Calculated properties

Within r2SCAN+rVV10, the (100) surface of Tl2Ag2TeS [P21/m] is found to have a valence band maximum below the vacuum level of 4.3 eV.

Within DFT-HSE06, TlCuHfSe3 [Cmcm] is found to have a computed E_g (direct) of 1.28 eV.

Na2InGaGe4 [Cc] was studied in DFT-r2SCAN, where its enthalpy of formation equals -0.2 eV/atom.

Within DFT-r2SCAN, CaMgSi2As4 [I-4] is found to have a net spin moment of 0.0 μ_B/atom.

In3AsSe3 [Cm] was studied in DD-RSH-CAM with spin-orbit coupling, where its computed bandgap energy equals 1.1 eV.

CaBeF4 [I41/a] (temperature: 100) was studied in DFT-HSE06, where its lattice thermal conductivity along the most conductive direction at 100 K from the Boltzmann transport equation with HSE06 equals 17.54 W/m·K, its orientation-averaged phonon thermal conductivity at 100 K excluding phonon-isotope scattering (BTE with the HSE06 hybrid functional) equals 15.47 W/m·K, its relative contribution of four-phonon processes to the scattering of heat-carrying modes at 100 K, from the Boltzmann transport equation with HSE06 equals 2.2 %, its phonon MFP at 50% of cumulative κ_L at 100 K from the HSE06 Boltzmann transport equation equals 66.2 nm, its aa component of the lattice thermal conductivity tensor at 100 K (phonon Boltzmann equation, DFT-HSE06) equals 17.54 W/m·K and its phononic thermal conductivity κ_ph parallel to the crystallographic b axis at 100 K from the BTE at the HSE06 level equals 17.54 W/m·K.

WMo2Re [Fm-3m] was studied in DFT-r2SCAN, where its enthalpy of formation equals 0.0 eV/atom.

Within r2SCAN+U, MnVF4 [P2/m] (temperature: 300) (remark: without scattering by spins) is found to have a largest principal value of the r2SCAN+U BTE lattice thermal conductivity tensor at 300 K of 8.93 W/m·K, an average lattice thermal conductivity of the isotopically pure crystal at 300 K (BTE, r2SCAN+U) of 5.58 W/m·K, a κ_L along a at 300 K (BTE, r2SCAN+U) of 3.85 W/m·K, a b-axis κ_L at 300 K from the phonon BTE with r2SCAN+U of 8.93 W/m·K and a κ_ph ∥ c (300 K, BTE, r2SCAN with Hubbard U) of 4.11 W/m·K.